an extra H atom in amorphous TaN (in one cell, at the highest saddle of the easiest endless path, with nearby atoms Ta 1.82, Ta 1.83, Ta 1.85 Å away, without zero-point energy) was studied in RPBE on rescaled r2SCAN geometries (remark: not checked against measurements; for H in metallic glasses such barriers are mostly above the measured ones; a learned potential made the glass), where its Ea for permeation from H2(g) per atom equals 0.80 eV and its Ea,diff equals 0.89 eV.

an additional O atom in a-Ru72B28 (mean over cells, without zero-point energy) was studied in r²SCAN (remark: not checked against measurements; leaves out a cell with no converged saddle; for H in metallic glasses such barriers are mostly above the measured ones; a learned potential made the glass), where its per-atom activation energy of the permeation coefficient with spin-triplet O2 gas as the reference equals 1.01 eV and its Ea,diff equals 1.58 eV.

an additional O atom in a-Ta50Si20N30 (mean over cells, without zero-point energy) was studied in RPBE on rescaled r2SCAN geometries (remark: not checked against measurements; for H in metallic glasses such barriers are mostly above the measured ones; a learned potential made the glass), where its per-atom activation energy of the permeation coefficient with spin-triplet O2 gas as the reference equals -0.75 eV.

Within PBEsol on rescaled r2SCAN geometries, an extra C atom in amorphous WSi2 (mean over cells, without zero-point energy) (remark: not checked against measurements; a cell of the glass isn't fully settled; for H in metallic glasses such barriers are mostly above the measured ones; a learned potential made the glass) is found to have an activation energy of permeation (per atom, from diamond) of 2.41 eV and an Ea,diff of 2.08 eV.

an additional C atom in a-Ta4N5 (in one cell, at the highest saddle of the easiest endless path, with nearby atoms N 1.45, Ta 2.09, Ta 2.22, Ta 2.25, Ta 2.33 Å away, without zero-point energy) was studied in r²SCAN (remark: not checked against measurements; for H in metallic glasses such barriers are mostly above the measured ones; a learned potential made the glass), where its activation energy of permeation (per atom, from diamond) equals 3.80 eV and its Ea,diff equals 4.02 eV.

an additional F atom in a-Ti35Al15N50 (in one cell, at the highest saddle of the easiest endless path, with nearby atoms Al 1.82, Ti 2.06, Ti 2.26, Ti 2.30, Ti 2.49, Ti 2.60 Å away, without zero-point energy) was studied in RPBE on rescaled r2SCAN geometries (remark: not checked against measurements; for H in metallic glasses such barriers are mostly above the measured ones; a learned potential made the glass), where its Ea for permeation from F2(g) per atom equals -1.35 eV and its Ea,diff equals 3.07 eV.

an extra H atom in amorphous Ti35Al15N50 (in one cell, at the highest saddle of the easiest endless path, with nearby atoms Ti 1.69, Al 1.88, N 2.06 Å away, without zero-point energy) was studied in r²SCAN (remark: not checked against measurements; one hop may have a higher saddle; for H in metallic glasses such barriers are mostly above the measured ones; a learned potential made the glass), where its Ea for permeation from H2(g) per atom equals 1.34 eV and its Ea,diff equals 2.16 eV.

an additional H atom in a-TiN (in one cell, at the highest saddle of the easiest endless path, with nearby atoms N 1.31, N 1.37, Ti 2.07, Ti 2.13, Ti 2.36, Ti 2.54, Ti 2.58 Å away, without zero-point energy) was studied in PBEsol on rescaled r2SCAN geometries (remark: not checked against measurements; for H in metallic glasses such barriers are mostly above the measured ones; a learned potential made the glass), where its Ea for permeation from H2(g) per atom equals 1.06 eV and its Ea,diff equals 1.92 eV.

an additional C atom in a-Ru50Ta50 (in one cell, at the highest saddle of the easiest endless path, with nearby atoms Ru 2.01, Ta 2.09, Ta 2.10, Ta 2.12, Ru 2.31 Å away, without zero-point energy) was studied in r²SCAN (remark: not checked against measurements; for H in metallic glasses such barriers are mostly above the measured ones; a learned potential made the glass), where its activation energy of permeation (per atom, from diamond) equals 1.02 eV and its Ea,diff equals 2.05 eV.

an extra O atom in amorphous WSi2 (mean over cells, without zero-point energy) was studied in PBEsol on rescaled r2SCAN geometries (remark: not checked against measurements; for H in metallic glasses such barriers are mostly above the measured ones; a learned potential made the glass), where its per-atom activation energy of the permeation coefficient with spin-triplet O2 gas as the reference equals -0.58 eV.

Within PBEsol on rescaled r2SCAN geometries, an additional O atom in a-W4N (in one cell, at the highest saddle of the easiest endless path, with nearby atoms W 1.93, W 1.95, W 2.16, W 2.19 Å away, without zero-point energy) (remark: not checked against measurements; for H in metallic glasses such barriers are mostly above the measured ones; a learned potential made the glass) is found to have a per-atom activation energy of the permeation coefficient with spin-triplet O2 gas as the reference of -0.66 eV and an Ea,diff of 1.83 eV.

an additional N atom in a-WN (in one cell, at the highest saddle of the easiest endless path, with nearby atoms W 1.95, W 2.01, W 2.08, N 2.16, W 2.26 Å away, without zero-point energy) was studied in r²SCAN (remark: not checked against measurements; a saddle's energy may be too low, if the glass itself settled; one hop may have a higher saddle; exchange with the host's own atoms wasn't searched, and may be easier; for H in metallic glasses such barriers are mostly above the measured ones; a learned potential made the glass), where its Ea for permeation from N2(g) per atom equals 2.29 eV and its Ea,diff equals 2.84 eV.

Within PBEsol on rescaled r2SCAN geometries, an additional F atom in a-Ta4N5 (mean over cells, without zero-point energy) (remark: not checked against measurements; an unconverged hop may be higher; for H in metallic glasses such barriers are mostly above the measured ones; a learned potential made the glass) is found to have an Ea for permeation from F2(g) per atom of -1.12 eV.

an additional N atom in a-WSi2 (in one cell, at the highest saddle of the easiest endless path, with nearby atoms Si 1.79, Si 1.83, W 2.13, W 2.16 Å away, without zero-point energy) was studied in RPBE on rescaled r2SCAN geometries (remark: not checked against measurements; for H in metallic glasses such barriers are mostly above the measured ones; a learned potential made the glass), where its Ea for permeation from N2(g) per atom equals 1.61 eV and its Ea,diff equals 2.11 eV.

Within r²SCAN, an additional C atom in a-W2N (in one cell, at the highest saddle of the easiest endless path, with nearby atoms W 1.97, W 2.05, W 2.13, W 2.13, W 2.13 Å away, without zero-point energy) (remark: not checked against measurements; for H in metallic glasses such barriers are mostly above the measured ones; a learned potential made the glass) is found to have an activation energy of permeation (per atom, from diamond) of 2.24 eV and an Ea,diff of 2.51 eV.

an additional O atom in a-Ru70Ta30 (in one cell, at the highest saddle of the easiest endless path, with nearby atoms Ru 1.99, Ru 2.03, Ru 2.04, Ta 2.16, Ta 2.65 Å away, without zero-point energy) was studied in RPBE on rescaled r2SCAN geometries (remark: not checked against measurements; for H in metallic glasses such barriers are mostly above the measured ones; a learned potential made the glass), where its per-atom activation energy of the permeation coefficient with spin-triplet O2 gas as the reference equals -0.16 eV.

Within PBEsol on rescaled r2SCAN geometries, an additional O atom in a-Ta50N32O18 (in one cell, at the highest saddle of the easiest endless path, with nearby atoms Ta 1.93, Ta 1.97, Ta 2.30, Ta 2.41 Å away, without zero-point energy) (remark: not checked against measurements; the chain of hops may not join up in DFT; exchange with the host's own atoms wasn't searched, and may be easier; for H in metallic glasses such barriers are mostly above the measured ones; a learned potential made the glass) is found to have a per-atom activation energy of the permeation coefficient with spin-triplet O2 gas as the reference of -2.45 eV and an Ea,diff of 2.00 eV.

an extra H atom in amorphous W2N (in one cell, at the highest saddle of the easiest endless path, with nearby atoms W 1.77, W 1.90, W 1.91, W 2.24 Å away, without zero-point energy) was studied in r²SCAN (remark: not checked against measurements; for H in metallic glasses such barriers are mostly above the measured ones; a learned potential made the glass), where its Ea for permeation from H2(g) per atom equals 0.71 eV and its Ea,diff equals 1.02 eV.

an additional H atom in a-Cu50Zr50 (in one cell, at the highest saddle of the easiest endless path, with nearby atoms Cu 1.72, Zr 2.03, Zr 2.05, Zr 2.53 Å away, without zero-point energy) was studied in RPBE on rescaled r2SCAN geometries (remark: the same calculation in r2SCAN missed its lab check on diffusion barriers; for H in metallic glasses such barriers are mostly above the measured ones; a learned potential made the glass), where its Ea for permeation from H2(g) per atom equals -0.04 eV and its Ea,diff equals 0.60 eV.

an extra N atom in amorphous Ta2N (in one cell, at the highest saddle of the easiest endless path, with nearby atoms Ta 1.98, Ta 2.01, Ta 2.01, Ta 2.02 Å away, without zero-point energy) was studied in RPBE on rescaled r2SCAN geometries (remark: not checked against measurements; exchange with the host's own atoms wasn't searched, and may be easier; for H in metallic glasses such barriers are mostly above the measured ones; a learned potential made the glass), where its Ea for permeation from N2(g) per atom equals 0.06 eV and its Ea,diff equals 1.76 eV.

an extra N atom in amorphous MoN (mean over cells, without zero-point energy) was studied in RPBE on rescaled r2SCAN geometries (remark: not checked against measurements; the glass itself settled at a saddle, which makes this unsure; one hop may have a higher saddle; the chain of hops may not join up in DFT; leaves out a cell with no converged saddle; exchange with the host's own atoms wasn't searched, and may be easier; for H in metallic glasses such barriers are mostly above the measured ones; a learned potential made the glass), where its Ea for permeation from N2(g) per atom equals 2.19 eV.

Within r²SCAN, an additional O atom in a-Ta36Si14N50 (in one cell, at the highest saddle of the easiest endless path, with nearby atoms Si 1.67, Ta 2.02, Ta 2.08 Å away, without zero-point energy) (remark: not checked against measurements; one hop may have a higher saddle; the chain of hops may not join up in DFT; for H in metallic glasses such barriers are mostly above the measured ones; a learned potential made the glass) is found to have a per-atom activation energy of the permeation coefficient with spin-triplet O2 gas as the reference of -1.87 eV and an Ea,diff of 2.15 eV.

Within r²SCAN, an additional H atom in a-Ir45Ta55 (in one cell, at the highest saddle of the easiest endless path, with nearby atoms Ta 1.80, Ta 1.80, Ta 1.83 Å away, without zero-point energy) (remark: this method missed its lab check on diffusion barriers; for H in metallic glasses such barriers are mostly above the measured ones; a learned potential made the glass) is found to have an Ea for permeation from H2(g) per atom of 0.54 eV and an Ea,diff of 0.91 eV.

an additional Cl atom in a-Ta2N (mean over cells, without zero-point energy) was studied in PBEsol on rescaled r2SCAN geometries (remark: not checked against measurements; a saddle's energy may be too low, if the glass itself settled; an unconverged hop may be higher; a cell of the glass isn't fully settled; for H in metallic glasses such barriers are mostly above the measured ones; a learned potential made the glass), where its Ea for permeation from Cl2(g) per atom equals 2.45 eV.